Calculated properties

| Crystal | Case | Functional | Remark | Reaction enthalpy at 298 K [eV] |
|---|---|---|---|---|
| the reaction Mo((CH3)3CN)2Cl2(g) + 4 (CH3)3CNH2(g) → Mo(s) + 6 HCN(g) + 18 CH3(g) + 2 HCl(g) | - | ωB97M(2) with measured sublimation enthalpies | the same calculation in ωB97M-V missed its lab check | 43.41 |
| reaction 1/2 [RuF5]2(g) + 5/2 H2(g) → Ru(s) + 5 HF(g) | - | ωB97M-V with measured sublimation enthalpies | this method missed its lab check | -4.84 |
| reaction Ni(CH₂CHCH₂)₂(g) + 2/3 Si₃H₈(g) → NiSi₂(s) + 2 CH₃CHCH₂(g) + 5/3 H₂(g) | - | ωB97M-V with measured sublimation enthalpies and rev-vdW-DF2's formation energy of the solid | this method missed its lab check | -3.86 |
| reaction Rh(hfac)(CO)2(g) + 3 HCOOH(g) → Rh(s) + 10 CO(g) + 1/2 H2(g) + 6 HF(g) | hfac: hexafluoroacetylacetonate | ωB97M(2) with measured sublimation enthalpies | the same calculation in ωB97M-V missed its lab check | 3.11 |
| reaction Ir(EtCp)(cod)(g) + 81/4 O2(g) → Ir(s) + 15 CO2(g) + 21/2 H2O(g) | cod: 1,5-cyclooctadiene | ωB97M-V with measured sublimation enthalpies | this method missed its lab check | -87.02 |